Calculated properties

r²SCAN+D4, averaged at 300 K predicts that hexagonal GaBr₃ (P6₃/mmc) has a mean hole mass of 1.10 mₑ. r²SCAN, averaged at 300 K gives YAgO2 (R-3m) a mean hole mass of 1.59 mₑ. r²SCAN+rVV10, averaged at 300 K predicts that orthorhombic LaSnI₅ (Cmcm) has a mean hole mass of 0.53 mₑ. r²SCAN, averaged at 300 K gives rhombohedral TlBiS₂ (R3m) a mean hole mass of 0.30 mₑ. r²SCAN, averaged at 300 K predicts that tetragonal SrPbTi₂O₆ (I4mm) has a mean hole mass of 1.05 mₑ. r²SCAN+rVV10, averaged at 300 K gives orthorhombic In₃ICl₂ (Cmcm) a mean hole mass of 0.33 mₑ. r²SCAN, averaged at 300 K predicts that Sr3Zn2In4P6 (R-3m) has a mean hole mass of 0.257 mₑ. r²SCAN+rVV10, averaged at 300 K gives Pb2OSe (Pmmn) a mean hole mass of 0.24 mₑ. r²SCAN+rVV10, averaged at 300 K gives Cd3TeO6 (R-3) a mean hole mass of 3.16 mₑ. r²SCAN+rVV10, averaged at 300 K predicts that cubic RhAsTe (P2₁3) has a mean hole mass of 0.31 mₑ. r²SCAN+rVV10, averaged at 300 K gives orthorhombic TlInCl₂ (Pmma) a mean hole mass of 0.36 mₑ. a calculation of effective masses (r²SCAN on HSE06's structure, without spin-orbit coupling) predicts that LaHfSbO6 (P312) has a mean hole mass of 7.85 mₑ, a density-of-states mass of the electrons of 0.57 mₑ, an electron mass in the lightest direction of 0.53 mₑ, an electron mass in the heaviest direction of 0.73 mₑ, an electrons' distance to the next band at their edge of 1.61 eV and a density-of-states mass of the holes of 19.34 mₑ. r²SCAN+U, averaged at 300 K predicts that rhombohedral In₃CrO₆ (R3) has a mean hole mass of 9.04 mₑ. a calculation of effective masses (r²SCAN on HSE06's structure, without spin-orbit coupling) gives CuAlGe2As4 (I-4) a mean hole mass of 0.36 mₑ, a density-of-states mass of the electrons of 0.19 mₑ, an electron mass in the lightest direction of 0.15 mₑ, an electron mass in the heaviest direction of 0.16 mₑ, an electrons' distance to the next band at their edge of 0.62 eV and a density-of-states mass of the holes of 0.75 mₑ. r²SCAN, averaged at 300 K gives alpha-TeO2 (P41212) a mean hole mass of 2.39 mₑ. r²SCAN+rVV10, averaged at 300 K predicts that orthorhombic BiBr₂Cl (Pnma) has a mean hole mass of 2.46 mₑ. a calculation of effective masses (r²SCAN on HSE06's structure, without spin-orbit coupling) gives monoclinic TlSbS₂ (P2₁/m) a mean hole mass of 0.678 mₑ, a density-of-states mass of the electrons of 0.444 mₑ, an electron mass in the lightest direction of 0.169 mₑ, an electron mass in the heaviest direction of 0.86 mₑ, an electrons' distance to the next band at their edge of 0.53 eV and a density-of-states mass of the holes of 1.041 mₑ. r²SCAN+D4, averaged at 300 K gives orthorhombic AgHgSI (Pmma) a mean hole mass of 1.74 mₑ. a calculation of effective masses (r²SCAN on HSE06's structure, without spin-orbit coupling) gives orthorhombic AgGaSeS (Pmm2) a mean hole mass of 0.71 mₑ, a density-of-states mass of the electrons of 0.13 mₑ, an electron mass in the lightest direction of 0.11 mₑ, an electron mass in the heaviest direction of 0.19 mₑ, an electrons' distance to the next band at their edge of 2.11 eV and a density-of-states mass of the holes of 2.61 mₑ. r²SCAN, averaged at 300 K gives rhombohedral PbSb₂S₄ (R-3m) a mean hole mass of 0.58 mₑ. r²SCAN+rVV10, averaged at 300 K gives tetragonal KTl₄Se₂I (I4/mcm) a mean hole mass of 0.26 mₑ. r²SCAN+D4, averaged at 300 K gives orthorhombic BiI₂Br (Immm) a mean hole mass of 1.24 mₑ. r²SCAN+rVV10, averaged at 300 K gives NaZnAs (Pnma) a mean hole mass of 0.71 mₑ. r²SCAN+D4, averaged at 300 K gives cubic AgCuI₂ (F-43m) a mean hole mass of 0.99 mₑ.